r2SCAN with HSE06 band edges run on zinc blende BAs, Pt_B center, chemical potentials referenced to the elemental phases (remark: not checked against measurements) finished: defect formation energy E^f for a mid-gap Fermi level = 2.82 eV, defect charge state q (EF at midgap) = 0.00 e
PW6B95-D3(BJ)//ωB97X-D3(BJ) run on gaseous Mo(N(CH3)2)3(HCOO) finished: ET − ES = 11.3 kJ mol⁻¹
HSE06 ΔSCF on r2SCAN+rVV10 geometries run on amorphous Al2O3 with 7.2 F per nm², surface Al atom (bonded to 2 F and 2 O, and to F of the adsorbate; 1.0 Å below the adsorbate-free surface's top heavy atom) beside reacted F2 (split into 2 × F (on Al)), coverage 0.90 per nm² (remark: its lab check passed, but had no case like this; one small patch, and a learned potential made the glass; the surface is metastable, as it has a lower form; its calibration, in a metal, may not carry over; other products may be lower) finished: binding energy Eb of the aluminum 2p3/2 level with respect to the vacuum level of the surface without adsorbates (calibrated to one measured line) = 81.57 eV
ωB97M-V//ωB97X-D3(BJ) run on gas-phase dissociation AsMe2(OtBu)⁻ → AsMe2 + OtBu⁻ (remark: not checked against measurements; the ion is at best metastable) finished: dissociation energy (T = 0 K) = 0.71 eV
PBEsol on r2SCAN geometries run on cubic NiAl [Pm-3m], niobium diffusion via vacancies, Ni-substitutional, in a pair with V_Ni, rich limits at Δμi = 0 or zero vacancy formation energy, whichever is reached first, without other compounds (remark: the same calculation in r2SCAN missed its lab check; an upper bound; diffusion in real samples may be far faster) finished: activation energy of diffusion with equilibrium vacancies, Ni-rich = 3.63 eV, activation energy of diffusion with equilibrium vacancies, Al-rich = 2.51 eV
transition-state theory on HSE06-D3(BJ)//r2SCAN+rVV10 with a CCSD(T) cluster correction run on Cl-terminated Si(111) with one Cl per top-layer Si atom, etch step (*Si)3SiCl + H(g) → (*Si)2SiHCl + *Si• (H• breaking the Si-Si back bond), simulation cell with a 1.15 nm² cross-section parallel to the surface (remark: this method missed its lab check on barriers; semilocal DFT tends to lower or remove radicals' barriers; the saddle may be that of another motion) finished: log10 of the rate of passing over the activation barrier in s⁻¹ per available site, gas reactant at 1 Torr, 25 °C = -0.4, log10 of the rate of passing over the activation barrier in s⁻¹ per available site, gas reactant at 1 Torr, 250 °C = 2.0, log10 of the rate of passing over the activation barrier in s⁻¹ per available site, gas reactant at 1 Torr, 600 °C = 3.2
ωB97M-V//ωB97X-D3(BJ) run on SeH(NiPr2)⁺ → H⁺ + Se(NiPr2) in the gas phase (remark: not checked against measurements; the ion is at best metastable) finished: dissociation energy (T = 0 K) = 8.80 eV
ωB97X-D3(BJ) run on gas-phase addition Mo((CH3)3CN)2Cl2 + SiH4 → MoH(SiH3NC(CH3)3)((CH3)3CN)Cl2 finished: reaction entropy change ΔS at 298 K and a pressure of 1 bar = -157.2 J/(mol K), change in zero-point energy on reaction = 11.6 kJ mol⁻¹
DFT-r2SCAN run on β-Ga2O3 [C2/m], N on O's site next to a vacancy of Ga, on the Ga site with 4 O neighbours at a mean 1.84 Å and the O site with 3 Ga neighbours at a mean 1.91 Å, net spin 1 μB at charge +3 and 0 μB at charge +2, in a metastable form at charge +2 (remark: one charge is never the lowest (negative U); the same atoms are lower as another defect; it has rearranged away from the named sites; from an extrapolated curve; such barriers missed their lab check, and real ones can be far lower) finished: classical e⁻ capture barrier (CCD curve crossing, q_initial = +3) = 0.07 eV, ΔEb for e⁻ capture (Marcus), initial charge state +3 = 0.04 eV
rev-vdW-DF2//r2SCAN+rVV10 run on NH2 on Ge(111) whose top Ge atoms each carry one Cl, molecular adsorption, coverage 0.80 nm⁻² (remark: not checked against measurements; distant slab atoms move, so it may depend on the cell's size) finished: adsorbate binding energy Eb (more negative = stronger binding) = -1.16 eV
ωB97M-V/C-PCM//B3LYP-D4 run on wet-etch step in which aqueous F⁻ breaks the Si-N bond of the SiCN cluster model SiF3-NHSi(CH3)3, 3 additional explicit H₂O, etchant at 1 mol L⁻¹, alternative pathway (associative) rather than the lowest found (remark: this method missed its lab check; ωB97M-V's Si-N barriers are far below those from measured etch rates) finished: free energy of activation ΔG_act (25 °C, max. rise from reactants or any prior minimum) = 61.6 kJ mol⁻¹
HSE06 on r2SCAN geometries run on a-In–Ga–Zn–O with cation ratio In:Ga:Zn = 1:2:1, O atom (bonded to 2 Ga and 2 Zn; 3.39 Å from the defect) at an O vacancy (charge 0; the missing O was bonded to 2 Ga and 1 Zn; nearest metals Ga at 1.6 Å, Ga at 1.9 Å, Zn at 2.6 Å, Ga at 3.0 Å and Ga at 3.1 Å) (remark: such values missed their lab check; a learned potential made the glass) finished: NQCC C_Q for ¹⁷O = -3.78 MHz
ωB97M-V/SMD//B3LYP-D4 with 12 explicit outer waters run on [WOCl(OH)3(H2O)]− in water, octahedral structure, 2S + 1 = 2 finished: total outer-water charge (IAO) = -0.21 e
TASK on r2SCAN geometries run on InAs (F-43m) with P on 3.12% of the As sites (5.6×10²⁰ cm⁻³), periodic array of neutral dopants, at the undoped r2SCAN+rVV10 lattice, no spin-orbit coupling (remark: not checked against measurements) finished: ΔE_VBM (doped minus undoped, host cores aligned) = -0.012 eV, retained spectral weight at the valence band maximum (VBM) = 100 %, P-projected weight of the valence-band edge = 1.9 %, ΔEC on doping (host-core aligned) = 0.003 eV, conduction-band-edge spectral weight after doping = 100 %, percentage contribution of phosphorus to the conduction band minimum (CBM) = 1.7 %
RPBE on r2SCAN geometries run on tetragonal TiAlN2 [I4_1/amd], Re_i center, alloy with ordered site occupancies (remark: not checked against measurements) finished: Re defect formation energy (reference: elemental bulk Re) = 10.32 eV
LAK on r2SCAN geometries run on Tl-doped 3C-SiC (F-43m) with 6.25% of the C sites substituted (3.0×10²¹ cm⁻³), without spin-orbit coupling, periodic arrangement of neutral dopant atoms, undoped bulk r2SCAN cell dimensions (remark: not checked against measurements; its carriers are neither clearly free nor bound) finished: magnetic moment per dopant atom = 1.07 Bohr magnetons, atom-resolved magnetic moment M(Tl) = 0.26 Bohr magnetons, magnetic moment on the atoms neighboring Tl = 0.17 Bohr magnetons